{"formula": "GaN (gallium nitride)", "case": "Na_Ga center, charge 0, spin 1, about Cs symmetry, nucleus: Ga with 4 N at 1.93 to 1.94 Å, 1.94 Å from the atom with the most spin, mean of 2 alike, the lower in isotropic coupling's size of 2 such", "xc": "DD-PBE0 on HSE06 geometries", "quadrupole coupling eQVzz/h of ⁶⁹Ga [MHz]": 14.7, "net spin on the atom (in its Voronoi cell) [electrons]": -0.006}